First-principles data

LAK + Landauer transport gives the asymmetric Σ75 grain boundary (3 -4 0)/(2 -11 10) (52.2°) of Cu (fcc) with S at the interface (lowest arrangement found, 4.17 solute atoms per nm²) (remark: the same calculation in r2SCAN missed its lab check on pure metals' clean boundaries; the solute changed the boundary's structure; a lower structure may exist) a specific resistance added to the clean boundary's of 0.485 fΩ m², a specific resistance of 0.687 fΩ m², a mean electron reflection probability of 44.5 % and a Landauer conductance per area of 0.6475 ×10¹⁵ S/m².

ωB97M-V/SMD//B3LYP-D4 predicts that the reaction of H3O⁺(aq) with the SiO2 model cluster Si(OSiH3)3-OSiH3 that hydrolyzes the Si–O bond (3 further explicit waters, etchant at 1 mol/L, associative path) (remark: this method missed its lab check; probably too high, as the hydronium must stay beside the bond) has an electronic energy of the reactant complex relative to the separated reactants of -31.9 kJ/mol, an electronic energy of the first intermediate relative to the separated reactants (adduct) of 15.1 kJ/mol, an electronic energy of the second transition state relative to the separated reactants (H transfer) of 21.1 kJ/mol, an electronic energy of the second intermediate relative to the separated reactants (adduct) of 14.1 kJ/mol, an electronic energy of the third transition state relative to the separated reactants (Si-O breaks) of 14.4 kJ/mol and an electronic energy of the product complex relative to the separated reactants of -16.1 kJ/mol.

r²SCAN predicts that the asymmetric 27.8° grain boundary (2 -8 7)/(-10 4 1) (Σ13) in L12 Al3Sc has a radius of the largest interstitial hole, to the nearest nucleus of 2.33 Å.

binary-encounter-Bethe (BEB) theory on Hartree-Fock orbitals with an ωB97M-V threshold predicts that gaseous SiMe3(CH2tBu) (name: trimethyl(neopentyl)silane) (remark: not checked against measurements) has a peak total electron-impact ionization cross section of 25.1 Å² and an electron energy at the peak of the ionization cross section of 73 eV.

HSE06 predicts that oxygen vacancy (V_O) in amorphous indium gallium zinc oxide with In:Ga:Zn = 2:1:2 (mean over sites, Fermi level at the conduction band minimum, against ½O2) (remark: a learned potential made the glass; not checked against measurements; some of its traps are shallow in r2SCAN, and may ionise in a larger cell) has a formation energy (charge 0) of 3.47 eV.

rev-vdW-DF2 predicts that SiH2F adsorbed on the Mo(321) surface has a net Bader charge on the adsorbate of -0.68 e, a work function change on adsorption (one adsorbate per 1.11 nm²) of 0.30 eV and a highest harmonic wavenumber of the adsorbate of 1465 cm-1.

LC-ωPBE-D3(BJ)/SMD//B3LYP-D4 predicts that H3PO4-mediated Ge–O bond cleavage of GeH3-OH in water (3 further explicit waters, etchant at 1 mol/L, associative path) (remark: this method missed its lab check; a structure keeps a stray imaginary mode) has a Gibbs energy of the product complex relative to the separated reactants (25 °C) of -3.1 kJ/mol.

PBEsol ΔSCF on r2SCAN geometries gives the In_Si-Ga_Si complex in diamond cubic silicon (charge 0, atom: Si with 3 Si at 2.32 to 2.36 Å and 1 In at 2.51 Å, 2.5 Å from the defect) (remark: such values missed their lab check; one k-point can split like atoms by about 0.3 eV; the frozen core may make Si's shifts 10 to 20% too large) a core-level Si 2p binding-energy shift (relative to the perfect crystal) of -0.37 eV.

r²SCAN predicts that cobalt disilicide (CoSi2) [Fm-3m] (fluorite-type structure, in tension along [210], other stresses relaxed) has a transverse strain (along [001], at 1% tensile strain) of -0.5 %, a transverse strain (along [001], at 2.5% tensile strain) of -1.1 %, a transverse strain (along [001], at 5% tensile strain) of -2.1 %, a transverse strain (along [001], at 7.5% tensile strain) of -3.0 % and a transverse strain (along [001], at 10% tensile strain) of -3.8 %.

B2GP-PLYP-D3(BJ)//ωB97X-D3(BJ) predicts that gaseous SiMe(NC4H8) (name: methyl(pyrrolidino)silicon) (remark: not checked against measurements) has a vertical ionization energy of 7.75 eV and an adiabatic ionization energy of 7.31 eV.

PBE0-D3(BJ)//ωB97X-D3(BJ) predicts that the gas-phase dissociative electron attachment e⁻ + MoCl5(SMe) → MoCl4(SMe)⁻ + Cl (remark: not checked against measurements) has a thermochemical threshold energy at 0 K of -2.49 eV.

rev-vdW-DF2 with HSE06 band edges predicts that the point defect C_Si in β-silicon nitride [P63/m] (with the pure elements as reservoirs) (remark: not checked against measurements) has a formation energy with Fermi level in mid gap of 5.19 eV and a most stable charge with Fermi level in mid gap of 0.00 e.

PBEsol ΔSCF on r2SCAN+rVV10 geometries gives a surface Rh atom (bonded to 9 Rh, and to O of the adsorbate; 0.1 Å above the adsorbate-free surface's top heavy atom; one of 3 alike) beside adsorbed atomic O on clean Rh(111) surface (coverage 1.01 per nm²) a core-level Rh 3d5/2 binding energy (from the Fermi level, calibrated to one measured line) of 307.08 eV and a core-level Rh 3d5/2 binding-energy shift (relative to the substrate's own line) of -0.14 eV.

PBEsol ΔSCF on HSE06 geometries gives an O atom (bonded to 1 H at 1.00 Å, 1 Zn at 2.11 Å and 2 In at 2.17 to 2.21 Å; bonded to the added H; 7.3 Å into the amorphous In3GaZn2O8 from the interface) at an O vacancy with added 2 H (charge +2; 6.0 Å into the amorphous In3GaZn2O8 from the interface) in a stack of a-Al2O3-coated a-In3GaZn2O8 (remark: atoms' shifts narrowly missed their lab check; one small model of the interface; includes a wider rearrangement of the stack; the passivant doesn't stay bonded at the defect) a core-level O 1s binding-energy shift (relative to the mean line inside the amorphous In3GaZn2O8 without the defect) of 1.58 eV, an initial-state part of the O 1s shift (relative to the mean line inside the amorphous In3GaZn2O8 without the defect) of 1.11 eV and a final-state (screening) part of the O 1s shift (relative to the mean line inside the amorphous In3GaZn2O8 without the defect) of 0.47 eV.

r2SCAN+rVV10 predicts that EtOH adsorbed on bare NiAl(110) (coverage 1.08 per nm², intact) has a deformation energy of the surface of 0.07 eV, a deformation energy of the adsorbate of 0.06 eV, an interaction energy of the deformed adsorbate and surface of -1.01 eV and a nonlocal dispersion term of the adsorption energy of -0.24 eV.

HSE06 gives a vacant O site with NH introduced, near the interface of amorphous HfO2 on amorphous In2O3 (0.0 Å into the amorphous HfO2 from interface 1) (remark: one site in one model; the passivant doesn't stay bonded at the defect; its depth differs with its charge) a net spin moment (charge state +3) of 1 μB and a largest Hirshfeld spin of one atom, on N (charge state +3) of 0.55 μB.

r2SCAN molecular dynamics gives a primary O recoil in magnesium oxide (MgO) [Fm-3m] (bonded to 6 Mg, 184-atom cell at 0 K, kicked about 3° off [111], 53° from pointing at a bonded neighbour, on a line that passes 0.2 Å from the Mg atom 3.6 Å ahead) a farthest excursion of the struck atom (after a recoil of 35.7 eV) of 2.55 Å, a farthest excursion of the struck atom (after a recoil of 42.8 eV) of 2.64 Å, a farthest excursion of the struck atom (after a recoil of 51.4 eV) of 2.72 Å, a farthest excursion of the struck atom (after a recoil of 61.6 eV) of 2.80 Å, a farthest excursion of the struck atom (after a recoil of 67.5 eV) of 3.19 Å and a farthest excursion of the struck atom (after a recoil of 74 eV) of 3.19 Å.

r2SCAN-D4//ωB97X-D3(BJ) gives the gas-phase reaction e + HOCl → OH + Cl⁺ + 2e (remark: not checked against measurements) a thermochemical threshold energy at 0 K of 15.31 eV.

RPBE//r2SCAN+rVV10 predicts that the reaction O-H* + InMe2(dmp) → O-InMe(dmp)* + CH4 (first ligand exchange; dmp = 3-dimethylaminopropyl) on hydroxylated β-Ga2O3(010), with 5.8 terminal OH and 5.8 bridging OH per nm² (1.37 nm² cell) (remark: not checked against measurements; other bonds change too) has a reaction energy (from the separated reactants to the separated products) of -0.77 eV, a reaction energy (from the separated reactants to the adsorbed products, before desorption) of -0.52 eV and a desorption energy of the gaseous product of -0.25 eV.

HSE06 (partly with r2SCAN force constants) + T-matrix and Boltzmann transport predicts that the point defect In_Be in wurtzite beryllium oxide [P63mc] (charge -1, no free-carrier scattering, 1e20 defects/cm³) (remark: the same calculation in r2SCAN missed its lab check on dopants that give free carriers; the defect's scattering is probably a little low; from a small supercell, whose images affect the defect strongly) has a lattice thermal conductivity at 300 K (perpendicular to c) of 104 W/(m K) and a lattice thermal conductivity at 300 K (along c) of 114 W/(m K).

RPBE//rev-vdW-DF2 gives Al(CH3CH(CH2)CH3)3F/γ-TiAl(110) (Al-terminated) (remark: the same calculation in rev-vdW-DF2 missed its lab check) a formation energy (against Al(s), CH4(g), HF(g) and H2(g)) of 8.19 eV.

a collision-limit estimate on ωB97M-V//PBE0-D3(BJ) predicts that the gas-phase reaction BCl(NH2)2 → B(NH2)2 + Cl (remark: not checked against measurements) has a log10 of an upper bound on the high-pressure rate constant in s⁻¹ (200 °C) of -40.9, a log10 of an upper bound on the high-pressure rate constant in s⁻¹ (300 °C) of -30.8 and a log10 of an upper bound on the high-pressure rate constant in s⁻¹ (400 °C) of -23.7.

r²SCAN gives hcp Ru Σ7 (0001) twist grain boundary containing P (substituting for Ru 1.1 Å from the boundary plane, one solute atom per 1.33 nm²) (remark: this method missed its lab check) a segregation energy from a substitutional site in bulk Ru (negative if bound) of -0.35 eV.

LDA on r2SCAN+rVV10 geometries predicts that an unsupported (100) nanosheet comprising 6 cationic layers of antipolar Pbca-Hf0.5Zr0.5O2 (indexed on a 10.0 × 5.2 × 5.1 Å cell, Hf and Zr in alternate planes, at -3% biaxial strain, bare) (remark: not checked against measurements; it may have no barrier to the lower form; only metastable) has a surface energy (mean of both faces, relative to the equally strained crystal) of 2.2 J/m², an energy relative to the bulk monoclinic (P21/c) phase without strain of 645.5 meV per cation and a magnitude of the difference between its faces' vacuum levels of 0.02 eV.

r²SCAN gives the point defect Pd_Hf in m-hafnium oxide (net spin 1 μB at charge -1 and 0 μB at charge -2, in a metastable form at charge -1) (remark: this method missed its lab check) a transition level above valence band (-1/-2) of 1.47 eV and a transition level below conduction band (-1/-2) of 3.11 eV.

r2SCAN + T-matrix and Boltzmann transport predicts that the point defect O_i in ZB gallium arsenide (charge -2, no free-carrier scattering, 1e20 defects/cm³) (remark: this method missed its lab check on dopants that give free carriers; the defect's scattering is probably a little low) has a mean phonon-defect scattering rate from the force-constant change alone (0.5 THz) of 0.064 ns⁻¹, a mean phonon-defect scattering rate from the force-constant change alone (1 THz) of 1.2 ns⁻¹, a mean phonon-defect scattering rate from the force-constant change alone (1.5 THz) of 9.1 ns⁻¹, a mean phonon-defect scattering rate from the force-constant change alone (2 THz) of 79 ns⁻¹, a mean phonon-defect scattering rate from the force-constant change alone (3 THz) of 65 ns⁻¹ and a mean phonon-defect scattering rate from the force-constant change alone (4 THz) of 66 ns⁻¹.

ωB97M-V//ωB97X-D3(BJ) gives gaseous AlH3(PMe3) (name: trihydrido(trimethylphosphine)aluminium) (remark: the ion is at best metastable) a Al 3p share of the extra electron's orbital in the fragmented anion of 81 %, a Al 3s share of the extra electron's orbital in the fragmented anion of 10 %, a H 1s share of the extra electron's orbital in the fragmented anion of 6 % and a root-mean-square radius of the extra electron's orbital in the fragmented anion of 2.2 Å.

r²SCAN gives the monoclinic β polymorph of Ga2O3 (C2/m) with Ga-site Si doping (site fraction 4.17%, dopant density 1.6×10²¹/cm³) (periodic array of neutral dopants, site beside 4 O, at the undoped r2SCAN lattice, a competing form, moved to the site beside 6 O, site symmetry m) (remark: not checked against measurements) an energy relative to the preferred form with site symmetry m of 0.78 eV, a mean nearest-neighbor distance of Si of 1.832 Å, a shortest nearest-neighbor distance of Si of 1.782 Å, a longest nearest-neighbor distance of Si of 1.889 Å and a displacement of Si from the lattice site of 0.04 Å.

r2SCAN+rVV10 predicts that polar orthorhombic (Pca2_1) Hf0.5Zr0.5O2, La on 6.25% of cation sites, Ge on 3.12% of cation sites, compensating O vacancies on 1.56% of O sites (stress-free, one quasi-random Zr15Hf14La2GeO63 cell, uniform polarization reversal with the polar and spacer layers swapping roles) (remark: this method missed its lab check; includes an atom's hop to another site; real films switch at far lower fields) has an intrinsic coercive field from the path's steepest slope (forward) of 18.5 MV/cm and an intrinsic coercive field from the path's steepest slope (backward) of 10.3 MV/cm.

r2SCAN+rVV10 gives one V atom on free-standing monolayer 1H-WSe2 with one W vacancy (remark: not checked against measurements; leaving the opening costs more) a barrier to pass through the sheet from its deepest site of 5.96 eV.

B2GP-PLYP-D3(BJ)//ωB97X-D3(BJ) gives the gas-phase dissociative electron attachment e⁻ + SiH3(iBu) → SiH3⁻ + iBu (remark: not checked against measurements) a thermochemical threshold energy at 0 K of 2.30 eV.

r²SCAN predicts that interstitial F in a stack of orthorhombic Hf0.5Zr0.5O2 between W(001) electrodes (1.9 Å from the electrode's outer plane at interface 1, 7.5×10¹³ per cm²) (remark: one site in one model) has a number of Bader electrons that the electrode gains from the defect of -0.52, a length of the F atom's shortest bond, to Hf of 2.09 Å and a Bader charge of the F atom of -0.83 e.